Calculated properties

Q: What does DFT-r2SCAN give for Hf-site Cd in monoclinic HfO₂ (net spin 1 μB at charge +1 and 0 μB at charge 0) (remark: the same atoms are lower as another defect)?
A: The mass-weighted lattice relaxation ΔQ between the +1 and 0 charge states is 2.27 amu^½ Å and the maximum ionic displacement between the +1 and 0 charge states is 0.19 Å.

Q: What does BEEF-vdW on rescaled rev-vdW-DF2 geometries give for S(ads) on the Ir (111) facet (1.7 S atoms/nm², most stable site) (remark: the same calculation in rev-vdW-DF2 missed its lab check on pure metals)?
A: The energy of adsorption per S atom from H₂S gas with release of H₂ gas (negative for an exothermic process) is -2.12 eV.

Q: What does r2SCAN+rVV10 give for polar orthorhombic (Pca21) HfO₂ with Gd on 6.25% of the cation sites and compensating vacancies on 1.56% of the O sites ((001) film at +3% biaxial strain, one quasi-random Hf30Gd2O63 cell, single domain, axis 1 the long one and 3 along the polarization as counted from fluorite) (remark: not checked against measurements)?
A: The out-of-plane d33,f of a substrate-clamped film is -9.15 pm/V.

Q: What does a mean-field microkinetic model on r2SCAN+rVV10//rev-vdW-DF2 (worse than guessing on published processes) give for the RuF₅–purge–SiH₄–purge–H₂–purge sequence for thermal atomic layer deposition of RuSi on RuSi(110) (CsCl prototype, Ru/Si surface termination) (doses: 10 Pa for 2 s then 100 Pa for 10 s then 100 Pa for 10 s, with 5 s purges) (remark: this model missed its lab check; some by-products' volatility is assumed; saturation is unsure, as dense layers rebuild the surface; self-limited growth, off the film's composition; the amount may depend on the film's assumed reach)?
A: The net per-cycle Ru growth at 400 °C is 9.5 atoms/nm² and the net per-cycle Si growth at 400 °C is 14 atoms/nm².

Task: estimate the rev-vdW-DF2 result for Ir(CH₂CHCH₂)₂(CH₂CHCH) adsorbed on the Al/Ir termination of IrAl(110) (remark: this method missed its lab check).
Answer: formation energy w.r.t. Ir(s) + CH₄(g) + H₂(g) 8.02 eV

Q: What does DFT-r2SCAN give for the (112̄0) 180° domain wall in wurtzite ZnO (the armchair inversion boundary, at +4% biaxial strain across the polar axis) (remark: not checked against measurements)?
A: The domain wall formation energy (DWE) is 139.1 mJ/m², the domain-wall migration barrier per unit area is 68.4 mJ/m² and the polarization change across the domain wall is 135.1 μC/cm2.

Q: What does PBEsol on r2SCAN geometries give for Ta diffusion by exchange with a vacancy in W₂N (No. 141) (on W's site, paired with a vacancy of W) (remark: not checked against measurements; may be off by 1 eV or more, as the host rearranges round the W vacancy; the host's order may not be its lowest)?
A: The Eb(solute–vacancy), with Eb > 0 for attraction is 0.73 eV.

Task: estimate the r2SCAN-D4//PBE0-D3(BJ) result for the gas-phase reaction [InMe2(NEt2)]2 → 2 InMe2(NEt2) (remark: not checked against measurements).
Answer: enthalpy change of dissociation at 298 K 202.8 kJ/mol

Q: What does PBEsol at r2SCAN's lattice give for Sb on Si's site next to interstitial N in diamond cubic Si (Fd-3m) (charge 0, Cs symmetry, local vibrational mode: the 3rd highest of 3, mostly of atoms other than the defect's N)?
A: The ω_harm (64-site cell, 1 k-point) is 558 cm-1.

Q: What does DFT-r2SCAN give for a native O interstitial paired with H in an interstitial position in bixbyite In₂O₃ (No. 206) (charge -1, C3 symmetry, atom: the defect's H, with 1 O as neighbours)?
A: The largest wavenumber from the one-atom partial Hessian (rest of the lattice frozen) is 3586 cm-1, the single-atom vibrational frequency along the axis of intermediate stiffness with all other atoms frozen is 874 cm-1 and the lowest vibrational wavenumber from the single-atom partial Hessian (all other atoms frozen) is 860 cm-1.

Task: estimate the r2SCAN ΔSCF on r2SCAN+rVV10 geometries result for a C atom (bonded to H and 2 C, and to Ru of the surface; one of 3 alike) of intact adsorbed aniline on clean Ru(0001) (coverage 0.99 per nm²) (remark: not checked against measurements).
Answer: C 1s BE shift from C coordinated to H and 2 C in gaseous aniline (bonds to heavy atoms 1.39 and 1.40 Å), aligned to the vacuum level by adding the WF of the adsorbate-free surface -0.26 eV, initial-state part of the C 1s shift (relative to C bonded to H and 2 C in gaseous aniline, 1.39 and 1.40 Å from its heavy neighbours, after adding the adsorbate-free surface's work function) 2.35 eV and final-state (screening) part of the C 1s shift (relative to C bonded to H and 2 C in gaseous aniline, 1.39 and 1.40 Å from its heavy neighbours, after adding the adsorbate-free surface's work function) -2.61 eV

Q: What does DFT-r2SCAN give for interstitial O in a-InGaZnO₄ at a reduced density of 5.24 g/cm³ (at a site where it rests at charge 0 as a peroxide ion, with O bonded to In at 2.14 Å, In at 2.15 Å, and O bonded to Zn at 2.04 Å, In at 2.28 Å, Fermi level at the conduction band minimum, against ½O2) (remark: a learned potential made the glass; not checked against measurements, and a related check on crystals missed; one site in one model; includes a lasting rearrangement of the glass)?
A: The E_f (q = -2) is -1.28 eV.

Task: estimate the r2SCAN+rVV10 result for the reaction O-Hf(MeCp)2(OMe)* → O-HfH(MeCp)2* + H2C=O (β-hydride elimination; following O-H* + Hf(MeCp)2Me(OMe) → O-Hf(MeCp)2(OMe)* + CH4; the grafted Hf is bonded to one O of the surface) on hydroxylated α-cristobalite SiO₂(101) with 4.9 single silanols per nm² (1.63 nm² cell) (remark: not checked against measurements; a lower path may exist).
Answer: reaction barrier 2.76 eV and reverse activation energy from the adsorbed products 0.35 eV

Task: estimate the ωB97M-V//ωB97X-D3(BJ) result for the gas-phase dissociative ionization e⁻ + WOCl4(SMe2) → WCl4(SMe2) + O⁺ + 2 e⁻ (remark: not checked against measurements).
Answer: thermochemical threshold at 0 K 19.22 eV

Q: What does HSE06 (relaxed in HSE06) give for interstitial H in amorphous In-Ga-Zn-O with an In:Ga:Zn atomic ratio of 1:1:2 (Fermi level at the conduction band minimum, against ½H2) (remark: a learned potential made the glass; the activation energy is too high, to judge by measurements)?
A: The sample-to-sample standard deviation of the sum of the lowest formation energy and the long-range migration barrier, charge state +1 is 0.06 eV.

Q: What does rev-vdW-DF2 give for the decomposition of surface-bound CHCHCHCH to surface-bound CHCHCHC and hydrogen adatom on Mo(110)?
A: The C-H bond length in the transition state (breaking bond) is 1.53 Å, the imaginary frequency of the transition state (magnitude, rigid slab) is 1038 cm-1, the total net Bader charge of the adsorbed species in the TS geometry is -1.73 e and the ZPE correction to the forward barrier is -0.13 eV.